At the PBEsol level, GeSi2 (#12) (ε_biax = -4.5% in the (001) plane, all other strains zero) shows a mean distance to the nearest neighbour of 2.298 Å, a shortest distance from Ge to its first shell of neighbours of 2.322 Å and a longest distance from Ge to its first shell of neighbours of 2.355 Å. At the PBE level, NaNdO2 (I41/amd) (on the lattice of NaGdO2) shows a mean distance to the nearest neighbour of 2.356 Å and a mean distance from the Nd site to its 6 nearest neighbours of 2.361 Å. According to PBEsol, zirconium titanium silicide (ZrTiSi4) (#38) (ε_biax = +3% in the (001) plane, all other strains zero) has a mean distance to the nearest neighbour of 2.591 Å, a shortest distance from Si to its first shell of neighbours of 2.444 Å and a longest distance from Si to its first shell of neighbours of 3.121 Å. At the PBE level, Nb3W3Zn4 intermetallic (#38) (ε_biax = -3.6% in the (010) plane, all other strains zero) shows a mean distance to the nearest neighbour of 2.443 Å, a shortest distance from Nb to its first shell of neighbours of 2.482 Å and a longest distance from Nb to its first shell of neighbours of 2.928 Å. At the PBEsol level, zinc-blende SnC (uniaxial strain ∥ [110]: +1.6%, transverse dimensions constant) shows a mean distance to the nearest neighbour of 2.186 Å, a shortest distance from C to its first shell of neighbours of 2.186 Å and a longest distance from C to its first shell of neighbours of 2.196 Å. According to PBE, Cd2Mn2SeTe3 (#156) (uniaxial strain ∥ [1-100]: +1.5%, transverse dimensions constant) has a mean distance to the nearest neighbour of 2.898 Å, a shortest distance from Mn to its first shell of neighbours of 2.785 Å and a longest distance from Mn to its first shell of neighbours of 3.511 Å. At the r2SCAN level, gallium nitride (GaN) (#225) (cell parameters taken from AlN) shows a mean distance to the nearest neighbour of 2.017 Å and a mean distance from the Ga site to its 6 nearest neighbours of 2.017 Å. According to PBEsol, fluorite-type PtGa2 (cell parameters taken from PtAl2) has a mean distance to the nearest neighbour of 2.557 Å and a mean distance from the Ga site to its 4 nearest neighbours of 2.557 Å. At the PBE level, MnGeO4 (#65) (+4.5% shear deformation between [001] and [010]) shows a mean distance to the nearest neighbour of 1.882 Å, a shortest distance from O to its first shell of neighbours of 1.872 Å and a longest distance from O to its first shell of neighbours of 1.955 Å. At the PBEsol level, a sheet of Bi2As2SeTe5 shows a mean distance to the nearest neighbour of 2.800 Å, a height between the outermost atoms of 7.250 Å, a lattice constant a of 4.123 Å, a lattice constant b of 7.208 Å and a mean distance from the As site to its 6 nearest neighbours of 2.898 Å. According to rev-vdW-DF2, a sheet of Cd4SSeTe2 has a mean distance to the nearest neighbour of 2.776 Å, a height between the outermost atoms of 9.456 Å, a lattice constant a of 4.034 Å, a lattice constant b of 4.040 Å and a mean distance from the Cd site to its first shell of neighbours of 2.832 Å. According to PBEsol, chromium telluride (Cr2Te3) (#163) (ε_biax = +3% in the (0001) plane, all other strains zero) has a mean distance to the nearest neighbour of 2.722 Å, a shortest distance from Te to its first shell of neighbours of 2.718 Å and a longest distance from Te to its first shell of neighbours of 2.763 Å. At the PBEsol level, Zn2InAl3O8 (R-3m) (+2.4% shear strain between [1-100] and [0001]) shows a mean distance to the nearest neighbour of 1.944 Å, a shortest distance from O to its first shell of neighbours of 1.914 Å and a longest distance from O to its first shell of neighbours of 2.137 Å. At the PBEsol level, rubidium thallium platinum iodide (RbTlPtI6) (#216) (cell parameters taken from RbKPtI6) shows a mean distance to the nearest neighbour of 2.947 Å and a mean distance from the Tl site to its 12 nearest neighbours of 3.927 Å. At the PBEsol level, indium gallium aluminum nitride (InGaAlN3) (#156) (ε_biax = +2.25% in the (0001) plane, all other strains zero) shows a mean distance to the nearest neighbour of 1.980 Å, a shortest distance from N to its first shell of neighbours of 1.900 Å and a longest distance from N to its first shell of neighbours of 2.214 Å. According to PBE, SnSi7Ge8 (#8) (ε_biax = +2.4% in the (100) plane, all other strains zero) has a mean distance to the nearest neighbour of 2.460 Å, a shortest distance from Ge to its first shell of neighbours of 2.415 Å and a longest distance from Ge to its first shell of neighbours of 2.689 Å. At the PBEsol level, Si2GeO6 (#21) (ε_biax = +2% in the (100) plane, all other strains zero) shows a mean distance to the nearest neighbour of 1.644 Å, a shortest distance from Ge to its first shell of neighbours of 1.748 Å and a longest distance from Ge to its first shell of neighbours of 1.748 Å. At the PBEsol level, yttrium tantalum oxide (YTaO4) (#4) (ε_biax = +2% in the (001) plane, all other strains zero) shows a mean distance to the nearest neighbour of 2.046 Å, a shortest distance from Ta to its first shell of neighbours of 1.966 Å and a longest distance from Ta to its first shell of neighbours of 2.208 Å. According to PBE+D3(BJ), niobium tungsten molybdenum sulfide (NbWMo2S8) (#25) (uniaxial strain ∥ [100]: -3%, transverse dimensions constant) has a mean distance to the nearest neighbour of 2.397 Å, a shortest distance from Nb to its first shell of neighbours of 2.422 Å and a longest distance from Nb to its first shell of neighbours of 2.450 Å. According to PBE, palladium aluminum silicide (Pd4Al3Si) (#146) (cell parameters taken from Pd4Ga3Si) has a mean distance to the nearest neighbour of 2.558 Å and a mean distance from the Al site to its 13 nearest neighbours of 2.836 Å. At the PBE level, Y2HfTiO7 (Cm) (-3% biaxial strain in the (010) plane, other dimensions held) shows a mean distance to the nearest neighbour of 1.931 Å, a shortest distance from Ti to its first shell of neighbours of 1.780 Å and a longest distance from Ti to its first shell of neighbours of 1.892 Å. According to PBEsol, Mn2SiB (#31) (cell parameters taken from Mn2GaB) has a mean distance to the nearest neighbour of 2.127 Å and a mean distance from the Si site to its 9 nearest neighbours of 2.430 Å. At the r2SCAN level, silver vanadium oxide (Ag3VO4) (#15) (ε_biax = -2.25% in the (001) plane, all other strains zero) shows a mean distance to the nearest neighbour of 1.901 Å, a shortest distance from Ag to its first shell of neighbours of 2.144 Å and a longest distance from Ag to its first shell of neighbours of 2.344 Å. According to PBE, Fe3Pt2Pd3 (P-4m2) (on the lattice of Fe3Pt2Ni3) has a mean distance to the nearest neighbour of 2.594 Å and a mean distance from the Pd site to its 12 nearest neighbours of 2.619 Å.